Calculated properties

According to PBEsol, SnSi4C5 (P3m1) has a directional harmonic mean hole mass ⟨1/mh*⟩⁻¹ of 0.598 m₀. According to r2SCAN, B2NP (C2/m) has a directional harmonic mean hole mass ⟨1/mh*⟩⁻¹ of 0.610 m₀. According to vdW-DF-C09, collinsite (Ca2MgH4P2O10) ((001) plane strained biaxially by -1%) has a directional harmonic mean hole mass ⟨1/mh*⟩⁻¹ of 2.886 m₀. At the PBEsol level, trigonal La3ScO6 (P3m1, No. 156) (remark: doubtful) shows a directional harmonic mean hole mass ⟨1/mh*⟩⁻¹ of 4.195 m₀. At the r2SCAN level, tetragonal tungsten(VI) oxide (P4/ncc, No. 130) (+3.6% (001) biaxial strain, out-of-plane dimension fixed) (remark: doubtful) shows a directional harmonic mean hole mass ⟨1/mh*⟩⁻¹ of 1.640 m₀ and a total energy per atom referenced to zero strain of 24.21 meV per atom. According to rev-vdW-DF2, beta-silicon tetrabromide (uniaxial [001] strain of +1.5%) has a directional harmonic mean hole mass ⟨1/mh*⟩⁻¹ of 2.360 m₀, a total energy per atom referenced to zero strain of 0.052 meV per atom and a longitudinal stress in uniaxial tension (+) or compression (−) of 0.164 GPa. At the rev-vdW-DF2 level, tetragonal ordered Sn0.5Ge0.5O (P4/nmm, No. 129) shows a directional harmonic mean hole mass ⟨1/mh*⟩⁻¹ of 2.735 m₀. According to PBEsol, gallium phosphide (+3% shear, axes [110] and [001]) has a directional harmonic mean hole mass ⟨1/mh*⟩⁻¹ of 0.220 m₀, a total energy per atom referenced to zero strain of 3.827 meV per atom and a shear component of the stress tensor of 2.037 GPa. When unstrained GaP (cubic, F-43m) is measured, the hole mass is 0.6 m_e. At the LDA level, tetragonal NaLi2CuTiSe4 (P-42m, No. 111) (remark: doubtful) shows a directional harmonic mean hole mass ⟨1/mh*⟩⁻¹ of 1.461 m₀. At the WC level, Sc4InN5 (R-3m) (-1% biaxial strain in the (0001) plane) shows a directional harmonic mean hole mass ⟨1/mh*⟩⁻¹ of 0.378 m₀. According to PBE, tetragonal strontium aluminum niobate (P4/mmm, No. 123) (cell parameters taken from Sr2ScNbO6) (remark: doubtful) has a directional harmonic mean hole mass ⟨1/mh*⟩⁻¹ of 1.312 m₀. According to AM05, rhombohedral YIn2AlO6 (R3, No. 146) has a directional harmonic mean hole mass ⟨1/mh*⟩⁻¹ of 1.977 m₀.